Computed values

With r2SCAN+rVV10, we obtain for the etch step NF3(g) → F (on 1 Si) + NF2 (on 1 Si) (NF3 breaking its N-F bond) on adsorbate-free Si(100)-p(2×2), buckled dimers (surface area of 1.18 nm² per cell) a fluorine-nitrogen distance in the transition-state geometry, for the bond that breaks of 1.55 Å and a ν_imag of the transition state (lower bound) of 420 cm^-1.
Calculations on the etch step NF3(g) → 2 F (each on 2 Rh) + F (on 3 Rh) + N (on 3 Rh) (NF3 breaking its N-F bond) on adsorbate-free Rh(111) (surface area of 0.99 nm² per cell) with r2SCAN+rVV10 (remark: r2SCAN+rVV10's magnetism here may be an artefact) yield a fluorine-nitrogen distance in the transition-state geometry, for the bond that breaks of 1.57 Å and a ν_imag of the transition state (lower bound) of 225 cm^-1.